| Crystal | Symmetry | Theory | Result |
|---|---|---|---|
| Ge2As2S7 | No. 14 | r²SCAN | shear modulus G 6 GPa; Young's modulus E 15 GPa |
| ordered AgZnGe0.5Si0.5Te3 | No. 4 | r²SCAN | formation energy -0.22 eV per atom |